LAK on r²SCAN geometries predicts that an O atom (bonded to 2 In, 1 Ga and 1 Zn; 3.88 Å from the defect) at an O vacancy (charge 0; the missing O was bonded to 1 In, 1 Ga and 2 Zn; nearest metals Zn at 1.8 Å, Ga at 1.9 Å, In at 2.0 Å, Zn at 2.5 Å and Zn at 3.7 Å) in amorphous InGaZnO4 quenched at 270 K/ps (remark: such values missed their lab check; a learned potential made the glass) has a ¹⁷O C_Q of 2.33 MHz.